[DFT (r2SCAN)] Ti5TaNb2 (space group Cm): imaginary part of the interband dielectric function at 0.5 eV = 107, imaginary part of the interband dielectric function at 0.75 eV = 70, imaginary part of the interband dielectric function at 1 eV = 50, imaginary part of the interband dielectric function at 1.25 eV = 32, imaginary part of the interband dielectric function at 1.5 eV = 23, imaginary part of the interband dielectric function at 2 eV = 19
[DFT (r2SCAN)] K2NaAlO3 (space group Cmme): ΔE(VB1–VB2) = 0.11 eV
[DFT (r2SCAN)] TaAgZn2 (space group P4/mmm): principal EFG component V_zz at the Zn site = -1.64 ×10²¹ V/m², asymmetry parameter η of the Zn EFG tensor = 0.00, magnitude of C_Q(Zn) = 4.83 MHz, highest NQR transition frequency for Zn = 1.45 MHz
[DFT (r2SCAN)] Ag2Zn7Al2 (space group C2/m): density ρ = 6.97 g/cc
[r²SCAN+rVV10] RuBr2Cl2 (space group Cmmm): Ru 4d PDOS per atom integrated over occupied states = 6.5, centroid of the occupied Ru 4d PDOS (E_VBM = 0) = -2.89 eV, Br 4p PDOS per atom integrated over occupied states = 5.1, centroid of the occupied Br 4p PDOS (E_VBM = 0) = -2.70 eV, Cl 3p PDOS per atom integrated over occupied states = 5.3, centroid of the occupied Cl 3p PDOS (E_VBM = 0) = -2.36 eV
[r²SCAN+rVV10] Cs2AgPmI6 (space group P-3m1): electron band mass = 0.82 m0
[DFT (r2SCAN)] Y2MnGe2 (space group C2/m): average Bader volume of Y = 17.1 Å^3, average Bader volume of Mn = 17.0 Å^3, average Bader volume of Ge = 27.1 Å^3
[DFT (r2SCAN)] ZrCu5Al7 (space group Imm2): Zr 4d projected DOS at the Fermi level (states/eV per Zr atom) = 0.85, Cu 3d projected DOS at the Fermi level (states/eV per Cu atom) = 0.053, Al 3p projected DOS at the Fermi level (states/eV per Al atom) = 0.17